First-principles data

HSE06 ΔSCF on r²SCAN+rVV10 geometries predicts that a Ga atom (in Cl2Ga; bonded to 2 Cl, and to 2 O of the surface) of reacted GaCl3 (split into Cl2Ga (on O) and Cl (on Zn)) on amorphous InGaZnO4 with 6.9 OH per nm² (coverage 0.86 per nm²) (remark: its lab check passed, but had no case like this; one small patch, and a learned potential made the glass; the surface is metastable, as it has a lower form; other products may be lower) has a Ga 2p3/2 relative binding energy (substrate line set to zero) of 1.72 eV.